compound, symmetry, method, E_form [eV atom⁻¹]
V2BC, Amm2, WC, -0.59
YHf2N3, P-3m1, PET-OMat-S (machine-learned potential), -1.84
Cs2CdBr, Cmcm, PET-MAD-S 1.6 (machine-learned potential), -1.06
SrZrPd2, P4/mmm, HSE06, -0.71